{"compound": "amorphous InGaZnO4", "system": "O atom (of a hydroxyl; neighbours Zn at 1.94 Å (which has 4 O), In at 2.15 Å (5 O), In at 2.30 Å (5 O); H at 1.016 Å; 1.02 Å from the defect) at interstitial H (charge +1; as a hydroxyl; nearest metals In at 2.5 Å, Ga at 2.5 Å, Zn at 2.5 Å, In at 2.5 Å and In at 3.0 Å), broadening of 1 eV, energy axis shifted so the ZnO peak matches experiment", "method": "r²SCAN with half a core hole", "remark": "such values missed their lab check; a learned potential made the glass", "oxygen K-edge XAS onset (0.25 Mb cross-section threshold) [eV]": 533.42, "center of gravity of the O K-edge absorption from 528 to 548 eV [eV]": 540.30, "O K-edge NEXAFS peak position (1st of 3) [eV]": 537.0, "O K-edge absorption peak energy (2nd of 3 peaks) [eV]": 540.2, "O K-edge absorption peak energy (3rd of 3 peaks) [eV]": 542.5}